First-principles data

With RPBE on rescaled rev-vdW-DF2 geometries, we obtain for S in place of one Mo atom 2.5 Å below the Mo(111) surface (remark: the same calculation in rev-vdW-DF2 missed its lab check on pure metals) a substitution energy (S taken from gaseous H2S minus H2, Mo returned to solid Mo) of 1.95 eV and a segregation energy (from the like site 5.2 Å deep, negative if this site is favored) of -0.02 eV. Calculations on the reaction C2H5* + H* → C2H6(g) (recombinative desorption) at two bonded surface atoms (Al-C2H5 and Sb-H) on otherwise clean AlSb(110) surface (surface supercell of 1.61 nm²) with r²SCAN+rVV10 yield a zero-point correction to the activation barrier of -0.03 eV and a zero-point correction to the reaction energy (to the separated products) of 0.10 eV.